[PBE0-D3(BJ)//ωB97X-D3(BJ)] gas-phase formation of CH3Si(CH3)2SiH3 and SiH4 from SiH(CH3)3 and Si2H6 by silylation (remark: not checked against measurements): enthalpy of reaction at 298 K = 2.5 kJ/mol
[r2SCAN on r2SCAN+rVV10 geometries] Ru(0001)-(2×2) with 0.25 ML of O in hcp sites, C atom (bonded to 2 H and 2 C; one of 4 alike) of intact adsorbed HexSH, coverage 0.99 per nm²: Q_Bader of C (ground state) = 0.06 e, range of initial-state C 1s core-level shifts among like atoms (max − min) = 0.50 eV
[r2SCAN ΔSCF] amorphous In-Ga-Zn-O (In:Ga:Zn = 3:1:2), O atom (neighbours Zn at 1.98 Å (which has 4 O), In at 2.14 Å (6 O), In at 2.23 Å (6 O), In at 2.24 Å (6 O)), defect-free, quenched sample 2 (remark: not checked against measurements; a learned potential made the glass): EB(O 1s) − ⟨EB(O 1s, defect-free film)⟩ = -0.07 eV
[r2SCAN molecular dynamics] adsorbate-free W(100), one impact of a neutral 15 eV He atom, incident along the normal, on a line that passes 1.27 Å from W at the top and 1.01 Å from W 1.5 Å below the top, slab at 0 K (remark: one trajectory, not a mean): kinetic energy of the atoms remaining in or on the target in the last MD frame (100 fs) = 0.59 eV, end-of-run PE gain (after 100 fs) = 0.59 eV, energy dissipated by the damping representing the surrounding solid by the end of the 100 fs run = 0.02 eV
[PBE0-D3(BJ) on r2SCAN+rVV10 geometries] SiOCN glass (H atomic fraction 11%, model stoichiometry Si40O40N18C10H14), reaction Si-C + HF → Si-F + H-C of one molecule with one Si-C bond, at one 1.88 Å bond picked as typical, with the attacked Si bonded to 2 O, 1 N and 1 C, and the leaving C to 2 H and 2 Si at angles of 106°, 106° and 129° to the bond (remark: not checked against measurements; the glass is a bond-switching model): initial-state energy (molecule next to the bond) referenced to the free gas and the bare glass = -0.30 eV
[optB88-vdW] WCl6 on bare C54-phase TiSi2(001), coverage 0.64 per nm², intact (remark: not checked against measurements; the thin slab distorts; the surface is metastable, as it has a lower form; at best metastable, as a reacted form is lower in r2SCAN+rVV10): energy of adsorption, negative when adsorption is favorable = -3.99 eV
[r2SCAN on r2SCAN+rVV10 geometries] gaseous germylene (GeH2), Ge atom (bonded to 2 H), isolated molecule: Q_Bader of Ge (ground state) = 0.75 e, Ge Bader charge (core-hole state, incl. hole charge) = 1.24 e
[LAK with a full core hole on r2SCAN geometries] amorphous InGaZnO4, O atom (neighbours Ga at 1.86 Å (which has 4 O), Zn at 1.93 Å (4 O), In at 2.11 Å (5 O)), defect-free, quenched sample 8, 1 eV broadening, energy scale calibrated to ZnO's measured peak (remark: such values missed their lab check; a learned potential made the glass): oxygen K-edge photoabsorption onset (defined by σ reaching 0.25 Mb) = 531.45 eV, centroid energy of the O K-edge absorption spectrum between 528 and 548 eV = 538.90 eV, photon energy of the 1st of 3 absorption maxima at the oxygen K edge = 532.8 eV, energy position of oxygen K-edge XANES peak 2 of 3 = 536.0 eV, energy position of peak 3 of 3 in the O K-edge absorption spectrum = 545.7 eV
[transition-state theory on PBEsol with r2SCAN+rVV10's prefactor] one adsorbed rhodium atom at a step with a triangular microfacet (B type) on the (111) surface of copper (remark: the same calculation in r2SCAN+rVV10 missed its lab check on barriers; the adatom is metastable, as it's lower once it enters or rearranges the surface): hop frequency per pathway along the bottom of the step at 25 °C = 79000 s⁻¹, hop frequency per pathway along the bottom of the step at 100 °C = 2.5e+06 s⁻¹, hop frequency per pathway along the bottom of the step at 250 °C = 1.3e+08 s⁻¹, hop frequency per pathway along the bottom of the step at 400 °C = 1.1e+09 s⁻¹
[PBEsol + Landauer transport] Σ3 CSL asymmetric tilt boundary in bcc Mo (GB planes (11 11 -4) and (1 1 16), rotation axis [1-10]) (remark: the same calculation in r2SCAN missed its lab check): resistance-area product = 0.883 fΩ m², R̄ (incident from (11 11 -4) grain) = 51.5 %, R̄ (incident from (1 1 16) grain) = 53.4 %, Landauer conductance per unit area = 0.5941 ×10¹⁵ S/m²
[r2SCAN+rVV10//rev-vdW-DF2] conversion of adsorbed H2O and adsorbed fluorine into adsorbed HF and adsorbed OH on Rh(211) (remark: the same calculation in rev-vdW-DF2 missed its lab check; the saddle is mainly another motion than the bond's breaking; the slab's lower magnetic state isn't used; the top lies below the separated reactants or products): activation barrier with respect to the separately adsorbed reactants = 0.21 eV
[rev-vdW-DF2//r2SCAN+rVV10] amorphous Si3N4 film surface with NH2 and NH site densities of 4.3 and 4.3 nm⁻², respectively, reaction Mo(CO)6 → MoC6O6(NH2)* (in which the surface's Si-N bond parts, with what it took from the surface in brackets) at a full inhibitor layer of acetic acid (bound by AcOH + NH2* → C2H3O2* + NH3; 4.3 per nm²), 1.16 nm² cell (remark: not checked against measurements; its edge-sharing tetrahedra may be unusually reactive; one patch of a glass that a learned potential made; the slab has a lower form): ΔETS (vs. separated reactants) = 1.21 eV, barrier height measured from the adsorbed state = 1.71 eV, shift of the transition-state energy by the inhibitor, inhibited less uninhibited surface, each at its best site = 0.17 eV, E(adsorbed products) − E(separated reactants) = -0.32 eV
[HISS + one-dimensional multiphonon theory with HSE06 coupling] beta-Ga2O3 in C2/m, #12, nitrogen in an interstitial position (N_i), net spin 1 μB at charge +2 and 2 μB at charge +1, in a metastable form at charge +2 (remark: other routes probably dominate; depends on where the coupling is taken; such values missed their lab check badly, and real capture can be far faster): σn(T = 300 K) for direct multiphonon capture of an electron at a defect of charge +2 = 8.2e-20 cm²
[optB88-vdW//r2SCAN+rVV10] hydroxylated rutile SnO2(110), with 4.7 terminal OH and 4.7 bridging OH per nm², (dimethylamino)trimethylsilane adsorbed, 1.29 nm² cell (remark: not checked against measurements; a lower, reacted state exists; sensitive to the slab's thickness): molecular adsorption energy, E(surface + molecule) − E(surface) − E(molecule) = -0.92 eV
[PBE0-D3(BJ)//ωB97X-D3(BJ)] the gas-phase dissociative electron attachment e⁻ + MoO2Me → MoO2 + CH3⁻ (remark: not checked against measurements): thermochemical threshold at 0 K = 3.04 eV
[harmonic transition-state theory on rev-vdW-DF2] reaction TiNI2* + H* → TiNI* + HI* on the N/Ti-terminated TiN(100) surface (remark: this method missed its lab check on barriers; only an estimate, as no saddle converged): 200 °C forward rate constant per site at unit coverages, log10(k/s⁻¹) = -9.9, 300 °C forward rate constant per site at unit coverages, log10(k/s⁻¹) = -5.6, 400 °C forward rate constant per site at unit coverages, log10(k/s⁻¹) = -2.6